Relaxed structures from a DFT study of CHCHCCHCHCHCC adsorbed on Rh(100)

They can include metastable forms and reference structures, such as a clean host or a free molecule. Learned potentials proposed many of the starting structures, and made any amorphous part.

A slab (C8H5Rh80), relaxed in rev-vdW-DF2 with the first 48 atoms held:
93
Lattice="10.7803 0 0 0 10.7803 0 0 0 22.5" pbc="T T F"
Rh 0 0 6
Rh 2.695 0 6
Rh 5.39 0 6
Rh 8.085 0 6
Rh 0 2.695 6
Rh 2.695 2.695 6
Rh 5.39 2.695 6
Rh 8.085 2.695 6
Rh 0 5.39 6
Rh 2.695 5.39 6
Rh 5.39 5.39 6
Rh 8.085 5.39 6
Rh 0 8.085 6
Rh 2.695 8.085 6
Rh 5.39 8.085 6
Rh 8.085 8.085 6
Rh 1.347 1.347 7.906
Rh 4.043 1.347 7.906
Rh 6.738 1.347 7.906
Rh 9.433 1.347 7.906
Rh 1.347 4.043 7.906
Rh 4.043 4.043 7.906
Rh 6.738 4.043 7.906
Rh 9.433 4.043 7.906
Rh 1.347 6.738 7.906
Rh 4.043 6.738 7.906
Rh 6.738 6.738 7.906
Rh 9.433 6.738 7.906
Rh 1.347 9.433 7.906
Rh 4.043 9.433 7.906
Rh 6.738 9.433 7.906
Rh 9.433 9.433 7.906
Rh 0 0 9.811
Rh 2.695 0 9.811
Rh 5.39 0 9.811
Rh 8.085 0 9.811
Rh 0 2.695 9.811
Rh 2.695 2.695 9.811
Rh 5.39 2.695 9.811
Rh 8.085 2.695 9.811
Rh 0 5.39 9.811
Rh 2.695 5.39 9.811
Rh 5.39 5.39 9.811
Rh 8.085 5.39 9.811
Rh 0 8.085 9.811
Rh 2.695 8.085 9.811
Rh 5.39 8.085 9.811
Rh 8.085 8.085 9.811
Rh 4.052 1.345 11.724
Rh 6.742 1.337 11.73
Rh 9.451 1.332 11.742
Rh 1.35 1.36 11.734
Rh 4.059 4.042 11.714
Rh 6.75 4.033 11.707
Rh 9.438 4.046 11.737
Rh 1.343 4.059 11.731
Rh 6.732 6.737 11.727
Rh 9.421 6.722 11.725
Rh 1.335 6.753 11.731
Rh 4.032 6.75 11.719
Rh 1.349 9.445 11.74
Rh 6.727 9.435 11.724
Rh 9.423 9.432 11.724
Rh 4.029 9.418 11.751
Rh 2.714 2.702 13.52
Rh 5.408 2.691 13.546
Rh 8.088 2.693 13.547
Rh 10.771 2.721 13.548
Rh 8.084 5.373 13.549
Rh 8.051 8.087 13.535
Rh 2.728 0.046 13.62
Rh 2.691 5.313 13.597
Rh 5.436 5.361 13.649
Rh 10.673 8.097 13.577
Rh 5.385 10.779 13.554
Rh 8.076 10.778 13.553
Rh 10.741 0.05 13.696
Rh 0.027 5.409 13.662
Rh 5.362 8.091 13.667
Rh 2.611 8.197 13.858
C 4.41 6.691 14.668
C 3.105 6.702 15.131
C 1.472 0.222 15.167
C 1.079 8.517 15.195
C 0.756 9.866 15.619
C 2.183 5.749 15.656
C 0.749 6.026 15.678
C 0.296 7.405 15.652
H 1.477 1.129 15.785
H 10.17 7.618 16.233
H 2.554 4.92 16.269
H 0.147 5.343 16.288
H 0.062 9.969 16.468

A slab (C8H5Rh80), relaxed in rev-vdW-DF2 with the first 48 atoms held:
93
Lattice="10.7803 0 0 0 10.7803 0 0 0 22.5" pbc="T T F"
Rh 0 0 6
Rh 2.695 0 6
Rh 5.39 0 6
Rh 8.085 0 6
Rh 0 2.695 6
Rh 2.695 2.695 6
Rh 5.39 2.695 6
Rh 8.085 2.695 6
Rh 0 5.39 6
Rh 2.695 5.39 6
Rh 5.39 5.39 6
Rh 8.085 5.39 6
Rh 0 8.085 6
Rh 2.695 8.085 6
Rh 5.39 8.085 6
Rh 8.085 8.085 6
Rh 1.347 1.347 7.906
Rh 4.043 1.347 7.906
Rh 6.738 1.347 7.906
Rh 9.433 1.347 7.906
Rh 1.347 4.043 7.906
Rh 4.043 4.043 7.906
Rh 6.738 4.043 7.906
Rh 9.433 4.043 7.906
Rh 1.347 6.738 7.906
Rh 4.043 6.738 7.906
Rh 6.738 6.738 7.906
Rh 9.433 6.738 7.906
Rh 1.347 9.433 7.906
Rh 4.043 9.433 7.906
Rh 6.738 9.433 7.906
Rh 9.433 9.433 7.906
Rh 0 0 9.811
Rh 2.695 0 9.811
Rh 5.39 0 9.811
Rh 8.085 0 9.811
Rh 0 2.695 9.811
Rh 2.695 2.695 9.811
Rh 5.39 2.695 9.811
Rh 8.085 2.695 9.811
Rh 0 5.39 9.811
Rh 2.695 5.39 9.811
Rh 5.39 5.39 9.811
Rh 8.085 5.39 9.811
Rh 0 8.085 9.811
Rh 2.695 8.085 9.811
Rh 5.39 8.085 9.811
Rh 8.085 8.085 9.811
Rh 4.034 1.338 11.737
Rh 9.428 1.349 11.722
Rh 1.357 1.366 11.725
Rh 6.732 1.352 11.745
Rh 4.047 4.033 11.743
Rh 6.743 4.048 11.732
Rh 9.425 4.043 11.744
Rh 1.352 6.726 11.727
Rh 4.053 6.732 11.721
Rh 9.432 6.739 11.714
Rh 6.735 6.756 11.73
Rh 1.36 9.425 11.699
Rh 4.046 9.425 11.729
Rh 9.417 9.421 11.712
Rh 1.329 4.037 11.75
Rh 6.737 9.448 11.75
Rh 2.689 2.706 13.548
Rh 8.086 5.452 13.546
Rh 10.693 10.764 13.54
Rh 5.384 0.005 13.638
Rh 5.368 2.719 13.643
Rh 8.085 2.827 13.622
Rh 2.703 5.382 13.551
Rh 5.391 5.401 13.552
Rh 10.773 5.401 13.554
Rh 0.019 8.066 13.646
Rh 5.396 8.095 13.556
Rh 8.094 8.106 13.557
Rh 2.72 0.039 13.675
Rh 8.09 0.009 13.651
Rh 0.01 2.669 13.653
Rh 2.736 8.054 13.653
C 1.424 9.148 14.614
C 8.125 1.434 15.137
C 1.315 10.449 15.105
C 5.579 1.306 15.17
C 0.134 0.313 15.607
C 10.656 1.76 15.624
C 6.821 1.878 15.58
C 9.275 2.187 15.624
H 4.744 1.355 15.883
H 0.592 2.406 16.153
H 9.049 3.073 16.231
H 10.204 10.461 16.156
H 6.793 2.59 16.421
